First-principles data

Within r2SCAN+rVV10, the reaction MoO2Cl2 → MoO2Cl* + Cl* at a full inhibitor layer of isopropanol (bound by iPrOH → C3H7O* + ½ H2; 3.9 per nm²), less one molecule per cell, on bare molybdenum(110) (A = 1.54 nm² per cell) (remark: not checked against measurements) is found to have a ΔE_rxn (separated reactants → adsorbed products) of -5.23 eV.
Within hybrid DFT (HSE06), an O vacancy near the interface of amorphous Al2O3 on amorphous InGaZnO4 (1.2 Å into the amorphous Al2O3 from interface 1, at a site bonded to 2 Al + 1 Ga) (remark: one site in one model) is found to have a net magnetic moment (spin only) in charge state +2 of 0.00 μB and a min. Al-Ga distance across vacancy (charge state +2) of 3.44 angstrom.
Within DFT (r2SCAN), an O atom (bonded to 2 In, 1 Ga and 1 Zn; 2.96 Å from the defect) at an O vacancy (charge +2; the missing O was bonded to 1 In, 1 Ga and 2 Zn; nearest metals Zn at 2.1 Å, Zn at 2.2 Å, Ga at 2.2 Å, In at 2.3 Å and Ga at 2.9 Å) in amorphous InGaZnO4 generated with a cooling rate of 3 K/ps (remark: such values missed their lab check; a learned potential made the glass) is found to have a ¹⁷O quadrupole coupling constant (C_Q) of -2.18 MHz and an EFG asymmetry parameter η of 0.32.
the gas-phase reaction Fe(acac)3 + HF → FeF(acac)2 + Hacac (acac: acetylacetonato) was studied in ωB97M-V (remark: a ground state's spin is unsure), where its size of the imaginary frequency along the reaction coordinate at the transition state equals 358 1/cm, its F-H distance of the breaking bond at the TS equals 1.181 angstrom, its Fe-O distance of the breaking bond at the TS equals 2.505 angstrom, its internuclear distance of the partially formed O-H bond in the activated complex equals 1.145 angstrom and its internuclear distance of the partially formed Fe-F bond in the activated complex equals 2.092 angstrom.